Simulation summary

Compound; Case; Functional; Remark; Arrhenius activation energy of the reaction from the adsorbed state (400 °C) [eV]; Log10 of the rate constant of the reaction from the adsorbed state in s⁻¹ (400 °C); Log10 of the reverse rate constant in s⁻¹ (400 °C); Log10 of the reaction probability per collision (400 °C)
a-SiO2 slab with 4.1 surface OH per nm²; "reaction O-H* + WF6 → O-WF5* + HF at a full inhibitor layer of acetic acid (bound by AcOH + OH* → C2H3O2* + H2O; 3.4 per nm²), less one molecule per cell,, cell footprint 1.45 nm², gas pressure set to 10 Pa"; transition-state theory on HSE06-D3(BJ)//r2SCAN+rVV10; "not checked against measurements; one patch of a glass that a learned potential made; the slab has a lower form; with estimated vibrations"; 0.87; 5.4; 5.1; -8.0